Simulation summary

formula  method  remark  jump rate per path in the next-easiest direction after the easiest at 25 °C [s⁻¹]  jump rate per path in the next-easiest direction after the easiest at 100 °C [s⁻¹]  jump rate per path in the next-easiest direction after the easiest at 250 °C [s⁻¹]  jump rate per path in the next-easiest direction after the easiest at 400 °C [s⁻¹]
single Cu adatom on a 1-ML pseudomorphic Ru overlayer on Mo(110)  transition-state theory on r2SCAN+rVV10  not checked against measurements; a lower route may have been missed; the added element's arrangement is assumed; the prefactor is assumed, and may be tenfold off  46  7200  2.3e+06  5.6e+07
Ru_1 on W(100)  transition-state theory on RPBE with r2SCAN+rVV10's prefactor  the same calculation in r2SCAN+rVV10 missed its lab check on barriers  3.3e-12  2.1e-07  0.060  65
isolated Cu adatom on clean β-Mo2N(001)  transition-state theory on RPBE with rev-vdW-DF2's prefactor  the same calculation in r2SCAN+rVV10 missed its lab check on barriers  0.0017  2.2  8100  770000
Mo_1 on Ru(10-10)  transition-state theory on RPBE with PBEsol's prefactor  the same calculation in r2SCAN+rVV10 missed its lab check on barriers; the slab's magnetism may be an artefact  2.4e-05  0.057  400  55000
a single Ni adatom on Si(100)-(2×1), with one Cl on each dimer atom  transition-state theory on rev-vdW-DF2 with r2SCAN+rVV10's prefactor  the same calculation in r2SCAN+rVV10 missed its lab check on barriers; it lies within the top layers, so is no ordinary adatom  3.7e-07  0.0027  67  18000
single Cu adatom on bare wurtzite ZnO(10-10)  transition-state theory on PBEsol with r2SCAN+rVV10's prefactor  the same calculation in r2SCAN+rVV10 missed its lab check on barriers  0.0028  3.2  9700  830000
a single Cu adatom on Cu(110) under 1.5% of biaxial compression  transition-state theory on RPBE with r2SCAN+rVV10's prefactor  not checked against measurements  4.3e-05  0.11  850  120000
lone In ad-atom directly on InAs(110), with no layer in between  transition-state theory on rev-vdW-DF2 with r2SCAN+rVV10's prefactor  the same calculation in r2SCAN+rVV10 missed its lab check on barriers  3300  180000  1.8e+07  2.2e+08
individual Al adatom on a bare (100)-oriented cubic TaN substrate with structural distortion  transition-state theory on RPBE with rev-vdW-DF2's prefactor  the same calculation in r2SCAN+rVV10 missed its lab check on barriers; a soft, vacancy-free slab, unlike the real crystal  2.9  800  480000  1.7e+07
lone Rh ad-atom directly on InP(110), with no layer in between  transition-state theory on PBEsol with r2SCAN+rVV10's prefactor  the same calculation in r2SCAN+rVV10 missed its lab check on barriers; it lies within the top layers, so is no ordinary adatom  4.8e-19  6.8e-13  7.1e-06  0.055
Mo_1 on Co(10-10)  transition-state theory on RPBE  the same calculation in r2SCAN+rVV10 missed its lab check on barriers; functionals disagree on its spin  2.5e-08  0.00025  8.9  3000
a single Mo adatom on bare GaN(10-10)  transition-state theory on PBEsol with r2SCAN+rVV10's prefactor  the same calculation in r2SCAN+rVV10 missed its lab check on barriers; the adatom is metastable, as it's lower once it enters or rearranges the surface; assumes that the spin changes freely along the path  2.6e-27  3e-19  4.7e-10  5.8e-05
Cl/NiSi(010) (single adatom, clean surface, Pnma setting with b shortest)  transition-state theory on RPBE with r2SCAN+rVV10's prefactor  the same calculation in r2SCAN+rVV10 missed its lab check on barriers; probably depends on the cell's size; the thin slab distorts; the surface is metastable, as it has a lower form  0.00015  0.26  1300  150000
lone W ad-atom directly on AlN(10-10), with no layer in between  transition-state theory on PBEsol with r2SCAN+rVV10's prefactor  the same calculation in r2SCAN+rVV10 missed its lab check on barriers; assumes that the spin changes freely along the path; the prefactor is assumed, and may be tenfold off  7.5e-35  1.8e-25  8.7e-15  7.3e-09
one Ni atom adsorbed on bare β-Mo2N-type tetragonal W2N(001)  transition-state theory on r2SCAN+rVV10 with rev-vdW-DF2's prefactor  this method missed its lab check on barriers; the adatom is metastable, as it's lower once it enters or rearranges the surface; the slab's magnetism may be an artefact; the surface is metastable, as it has a lower form  1.3e-07  0.00094  23  6100
lone Cu ad-atom directly on RuO2(110), with no layer in between  transition-state theory on rev-vdW-DF2  the same calculation in r2SCAN+rVV10 missed its lab check on barriers  0.45  190  190000  8.6e+06
lone Ru ad-atom directly on GaAs(110), with no layer in between  transition-state theory on HSE06//r2SCAN+rVV10 with r2SCAN+rVV10's prefactor  the same calculation in r2SCAN+rVV10 missed its lab check on barriers; it lies within the top layers, so is no ordinary adatom; functionals disagree on its spin  1.2e-16  5.8e-11  0.00018  0.69